Simulation summary

Task: estimate the r²SCAN+SOC result for the (010) surface of AuAsTe4 [C2/m] (6.3 Å film) (remark: doubtful: it includes the strain energy of another functional's geometry).
Answer: specific surface energy 0.22 J/m²

Task: estimate the hybrid DFT (HSE06) result for the (11-20) surface of ZnCuAs [P63mc] (4.1 Å film) (remark: doubtful: it includes the strain energy of another functional's geometry).
Answer: specific surface energy 0.47 J/m²

Task: estimate the HISS result for the (110) surface of NiRh2Ge [Fm-3m] (6.2 Å film) (remark: doubtful: it includes the strain energy of another functional's geometry).
Answer: specific surface energy 0.92 J/m²

Task: estimate the rev-vdW-DF2 result for the (110) surface of Sn3ZnMg4 [P4/mmm] (11.3 Å film) (remark: doubtful: it includes the strain energy of another functional's geometry).
Answer: specific surface energy 0.57 J/m²

Task: estimate the r²SCAN+SOC result for the (101) surface of Nb4ZnSi [P4/mcc] (3.9 Å film) (remark: doubtful: it includes the strain energy of another functional's geometry).
Answer: specific surface energy 2.24 J/m²

Task: estimate the DFT-PBEsol result for the (010) surface of HfPtSi2 [Pmn21] (5.7 Å film).
Answer: specific surface energy 1.75 J/m²

Task: estimate the DFT (r2SCAN) result for the (11-20) surface of KO3Br [R3m] (8.9 Å film).
Answer: specific surface energy 0.20 J/m²

Task: estimate the SevenNet-0 (machine-learned potential) result for the (010) surface of CuNbTe2 [P21/m] (3.8 Å film).
Answer: specific surface energy 0.31 J/m²

Task: estimate the rVV10+SOC result for the (10-11) surface of Li6UO6 [R-3m] (5.2 Å film) (remark: doubtful: it includes the strain energy of another functional's geometry).
Answer: specific surface energy 0.60 J/m²

Task: estimate the DFT (r2SCAN) result for the (10-11) surface of Zn2BaSb2 [P-3m1] (10.5 Å film).
Answer: specific surface energy 0.29 J/m²

Task: estimate the WC result for the (110) surface of SnIn2Se [I-42d] (9.0 Å film) (remark: doubtful: it includes the strain energy of another functional's geometry).
Answer: specific surface energy 0.40 J/m²

Q: What does DFT (r2SCAN) give for the (001) surface of Ga6Ti5Hf [Immm] (11.9 Å film)?
A: The specific surface energy is 1.60 J/m².